DFT results

[vdW-DF3-opt2] Cd2 S2 Se1 Sn1 in I4mm: electronic density of states near the Fermi level (within about 0.2 eV) = 0.164 states/eV per atom
[SevenNet-0 (machine-learned potential)] Y2Cu2Al intermetallic in Cmmm: shear modulus (VRH average) = 21.48 GPa, Young's modulus E in the Hill approximation = 58.57 GPa, Hill-averaged Poisson ratio = 0.363, polycrystalline longitudinal sound velocity = 4.295 km/s, shear sound speed (polycrystalline) = 1.991 km/s, Debye temperature from elastic constants = 244.6 K
[hybrid DFT (HSE06)] TaNbCo3Al3 in P4mm (remark: doubtful: it includes the strain energy of another functional's geometry): ΔHf = -0.02 eV/atom
[DFT (PBEsol)] Ti3Co5 intermetallic in P4/mmm: volume = 12.1 Å^3/atom
[hybrid DFT (HSE06)] LaLi3Al2 intermetallic in P6/mmm (remark: doubtful: the cell is unstable against strain in DFT): elastic modulus C11 = 13.06 GPa, elastic modulus C12 = 89.44 GPa, elastic modulus C13 = 9.46 GPa, elastic modulus C33 = 74.39 GPa, elastic modulus C44 = 29.41 GPa
[DFT (PBEsol)] cesium gold iodide (Cs3Au2I) in C2/m, ordered variant in C2/m: calculated energy gap = 2.87 eV
[DFT (r2SCAN)] Ge1 Si1 V1 in P3_112 (remark: doubtful: it includes the strain energy of another functional's geometry): ΔHf = -0.26 eV/atom
[PET-OMAD-S (machine-learned potential)] HfSn3O8 in P2: volume = 12.0 Å^3/atom